Calculated properties

At the LDA level, neutral interstitial Te in HfPtSe2Te2 (P3m1, trigonal) (pure-element reservoirs, 24-atom supercell) (remark: doubtful: it includes the strain energy of another functional's geometry) shows a formation energy E_f of 1.49 eV. According to r²SCAN, a neutral Ga interstitial in Ga5AlP6 (Pm) (24-atom cell, from the pure elements) (remark: doubtful: it includes the strain energy of another functional's geometry) has a formation energy E_f of 4.40 eV. At the GGA-PBEsol level, a neutral N vacancy (next to 1 Si) in Mg4SnSi3N8 (P-4, tetragonal) (pure-element reservoirs, 32-atom supercell) shows a formation energy E_f of 3.52 eV. According to LDA, a neutral Ga vacancy in a sheet of GaSe (32-atom cell, Se-rich) (remark: doubtful: it includes the strain energy of another functional's geometry) has a formation energy E_f of 1.58 eV. According to r²SCAN, a neutral S vacancy (site 1 of 3) in Cd2SSe (Cm, monoclinic) (pure-element reservoirs, 36-atom supercell) has a formation energy E_f of 3.05 eV. At the optB88-vdW level, neutral interstitial S in W4SSe7 (P3m1, trigonal) (pure-element reservoirs, 36-atom supercell) (remark: doubtful: it includes the strain energy of another functional's geometry) shows a formation energy E_f of 1.61 eV. According to r²SCAN+SOC, a neutral Ga-on-In antisite (next to 1 As and 3 P) in In3Ga2P3As2 (Cm) (30-atom cell, from the pure elements) (remark: doubtful: it includes the strain energy of another functional's geometry) has a formation energy E_f of 0.02 eV. According to PET-OMat-S (machine-learned potential), a neutral Mo-on-W antisite in W2MoSi6 (C222) (36-atom cell, from the pure elements) has a formation energy E_f of -0.56 eV. According to LDA, a neutral Sb vacancy in a sheet of BiSbTe3 (pure-element reservoirs, 20-atom supercell) has a formation energy E_f of 1.56 eV. At the optB88-vdW level, a neutral Te vacancy in W2S2SeTe (P3m1, trigonal) (pure-element reservoirs, 24-atom supercell) (remark: doubtful: it includes the strain energy of another functional's geometry) shows a formation energy E_f of 1.01 eV. At the LDA level, a neutral Ga vacancy (site 2 of 3) in GaAlSb2 (Pm) (24-atom cell, from the pure elements) (remark: doubtful) shows a formation energy E_f of 2.19 eV. According to rVV10, a neutral O vacancy (4-fold site) in AlGaO3 (P-1, triclinic) (pure-element reservoirs, 30-atom supercell) (remark: doubtful: it includes the strain energy of another functional's geometry) has a formation energy E_f of 4.67 eV.